[PBEsol on rescaled r²SCAN geometries] trigonal V2N in No. 162, B interstitial (B(i)), B2H6 and H2 partial pressures of 1 bar each, compound formation neglected (remark: not checked against measurements; the lowest interstitial has a host atom off its site, which may take a high barrier to reach; in the undisturbed crystal it would dissolve less, bind to vacancies more strongly and perhaps move faster; beyond the dilute limit, so only a formal value): log10 of the solubility in B atoms per host atom (400 °C) = 0.6, log10 of the solubility in B atoms per host atom (800 °C) = 2.2
[RPBE on r²SCAN geometries] hexagonal Ti3SiC2 in No. 194, vacancy-mediated migration of Au, replacing silicon, with a silicon-site vacancy as its partner (remark: not checked against measurements; activation energies built on it missed their lab check): migration barrier (within the (001) plane) = 0.57 eV, top of the highest hop in which the guest moves (above the lowest guest-vacancy pair) = 0.22 eV